DFT results

[r²SCAN+rVV10] single iridium adatom on suspended monolayer MoTe2 (1H polytype) without defects, at the transition state for passing through: normal distance to the central plane of the 2D layer = 2.30 Å, Ir Bader charge = -0.60 e, local magnetic moment on the Ir atom from Hirshfeld partitioning = 0.33 μ_B, net spin magnetization = 1 μ_B, shortest Ir-Mo distance = 2.44 Å, shortest Ir-Te distance = 2.45 Å
[r²SCAN+rVV10] one Pt atom on free-standing monolayer 1T-HfS2 with two S vacancies, one in each face and as close as they can be, where it lands (remark: this method missed its lab check): normal distance to the central plane of the 2D layer = 1.51 Å
[r²SCAN+rVV10] one Ta atom on suspended single-layer 1H-MoTe2 containing one Mo vacancy, where it lands (remark: this method missed its lab check): normal distance to the central plane of the 2D layer = 2.74 Å
[r²SCAN+rVV10] one Ru atom on suspended single-layer 1H-WSe2 with two vertically aligned Se vacancies, one per face, where it lands (remark: this method missed its lab check): normal distance to the central plane of the 2D layer = 1.97 Å